Simulation summary

We ran BEEF-vdW on a neutral As vacancy (next to 3 Hf and 3 Sr) in SrHf3As4 in P63/mmc, #194 (48-atom supercell, referenced to the pure elements) (remark: doubtful: it includes the strain energy of another functional's geometry) and found that its E_form is 2.91 eV. When a neutral Ag vacancy (site 3 of 3) in Sr2Ag4ZnSn3 in P-4m2 (30-atom cell, from the pure elements) is calculated with r²SCAN, the E_form is 0.39 eV. We ran OFR2 on a neutral Al vacancy (site 6 of 6) in RuNiCu4Al6 in P4mm (48-atom cell, from the pure elements) (remark: doubtful: it includes the strain energy of another functional's geometry) and found that its E_form is 3.44 eV. We ran r²SCAN+SOC on a neutral Te interstitial in La3Bi2Te in Immm (30-atom cell, from the pure elements) (remark: doubtful: it includes the strain energy of another functional's geometry) and found that its E_form is 1.40 eV. When neutral Cd on the Te site (next to 1 Cd and 3 Zn) in Cd3Zn3S4Te2 in Cm, #8 (36-atom supercell, referenced to the pure elements) is calculated with WC (remark: doubtful: it includes the strain energy of another functional's geometry), the E_form is 1.99 eV. When a neutral Pt vacancy (next to 12 Mo) in WMo8Pt3 in P2/m (24-atom cell, from the pure elements) is calculated with GGA-PBEsol, the E_form is 4.25 eV. When a neutral H interstitial in TiV5Sb2 in P-4m2, #115 (32-atom supercell, referenced to the pure elements) is calculated with GGA-PBEsol, the E_form is -0.63 eV. When a neutral Ta vacancy in TiTaGe in I4/mmm, #139 (30-atom supercell, referenced to the pure elements) is calculated with HSE06 (remark: doubtful: it includes the strain energy of another functional's geometry), the E_form is 1.58 eV. When a neutral Ir vacancy in NaCaIrH6 in F-43m (72-atom cell, from the pure elements) is calculated with AM05 (remark: doubtful: it includes the strain energy of another functional's geometry), the E_form is 8.03 eV. When a neutral Sc vacancy in a sheet of ScSeCl (36-atom supercell, referenced to the pure elements) is calculated with GGA-PBEsol, the E_form is 7.24 eV. We ran BLYP on a neutral Rh vacancy in Mg2TiRh4In in P4/mmm, #123 (32-atom supercell, referenced to the pure elements) (remark: doubtful: it includes the strain energy of another functional's geometry) and found that its E_form is 1.29 eV. When a neutral Ga vacancy in Sr2Pt2GaAl in C2/c (24-atom cell, from the pure elements) is calculated with BEEF-vdW (remark: doubtful: it includes the strain energy of another functional's geometry), the E_form is 0.95 eV. We ran MACE-MPA-0 (machine-learned potential) on a neutral Ti vacancy (site 2 of 4) in Ti4V2C3N3 in P4mm, #99 (48-atom supercell, referenced to the pure elements) and found that its E_form is 6.62 eV. We ran r²SCAN+rVV10 on a neutral Co vacancy in CoCuSn2 in P-6m2, #187 (32-atom supercell, referenced to the pure elements) and found that its E_form is 0.16 eV. When a neutral Ga vacancy (site 2 of 3) in YCu6Ga6 in C2/m, #12 (26-atom supercell, referenced to the pure elements) is calculated with SOGGA11 (remark: doubtful: it includes the strain energy of another functional's geometry), the E_form is 0.82 eV. When a neutral Ga-on-Sb antisite (site 1 of 2) in Ga8N3P3Sb2 in Pm (32-atom cell, from the pure elements) is calculated with GGA-PBEsol, the E_form is 0.38 eV. When a neutral O interstitial in TiMo6Al in C2/m, #12 (24-atom supercell, referenced to the pure elements) is calculated with r²SCAN+D3(BJ)-ATM, the E_form is -1.85 eV. When a neutral Ru vacancy in Zr5RuSb3 in P63/mcm (36-atom cell, from the pure elements) is calculated with PET-MAD-S 1.6 (machine-learned potential), the E_form is 0.39 eV. We ran SevenNet-0 (machine-learned potential) on a neutral Ni vacancy (site 3 of 3) in CoPt3Ni2 in C2/m (36-atom cell, from the pure elements) and found that its E_form is 1.02 eV. We ran r²SCAN on a neutral Yb vacancy in LiYbCu2P2 in P-3m1, #164 (24-atom supercell, referenced to the pure elements) (remark: doubtful) and found that its E_form is 4.67 eV. When a neutral Pt vacancy (5-fold site) in La2Pt3NiAl4 in P-4m2, #115 (30-atom supercell, referenced to the pure elements) is calculated with r²SCAN+rVV10, the E_form is 3.45 eV. When a neutral Li interstitial in Sr2ScRuO6 in R-3, #148 (30-atom supercell, referenced to the pure elements) is calculated with vdW-DF-C09 (remark: not the ground state; doubtful: it includes the strain energy of another functional's geometry), the E_form is -0.53 eV. When a neutral N vacancy in K3H2GeNO3 in P-1, #2 (40-atom supercell, referenced to the pure elements) is calculated with GGA-PBEsol, the E_form is 3.15 eV. We ran r²SCAN on neutral Pd on the In site (next to 5 In and 6 Pd) in PdIn in C2/m, #12 (30-atom simulation cell, In-rich chemical potentials) and found that its E_form is 2.10 eV. When a neutral La vacancy in SrLa2AlO in P4/mmm, #123 (30-atom supercell, referenced to the pure elements) is calculated with r²SCAN, the E_form is 1.02 eV. When a neutral Cd vacancy (site 3 of 3) in MgCd3Zn2O6 in Pm, #6 (24-atom supercell, referenced to the pure elements) is calculated with SCAN+rVV10 (remark: doubtful: it includes the strain energy of another functional's geometry), the E_form is 5.24 eV. We ran OFR2 on a neutral H interstitial in YWO4 in C2/c, #15 (24-atom supercell, referenced to the pure elements) (remark: doubtful: it includes the strain energy of another functional's geometry) and found that its E_form is 0.24 eV. We ran SevenNet-0 (machine-learned potential) on a neutral Ag vacancy (site 2 of 4) in Ag5In2Sn in Pmmm, #47 (32-atom supercell, referenced to the pure elements) and found that its E_form is -0.13 eV. We ran revTPSS on a neutral Pt vacancy in LaPtGe2 in P21/m, #11 (32-atom supercell, referenced to the pure elements) (remark: doubtful: it includes the strain energy of another functional's geometry) and found that its E_form is 2.35 eV. When neutral Cl on the Br site in bromine monochloride in Cmcm, #63 (32-atom simulation cell, Br-rich chemical potentials) is calculated with SOGGA11 (remark: doubtful: it includes the strain energy of another functional's geometry), the E_form is -0.71 eV. We ran BEEF-vdW on a neutral Sb vacancy (site 1 of 3) in In2GaAl3Sb6 in P1 (36-atom cell, from the pure elements) (remark: doubtful: it includes the strain energy of another functional's geometry) and found that its E_form is 2.05 eV. When neutral Ca on the Sr site in SrCaCuGe2Si in Fmmm, #69 (24-atom supercell, referenced to the pure elements) is calculated with GGA-PBEsol, the E_form is 0.07 eV.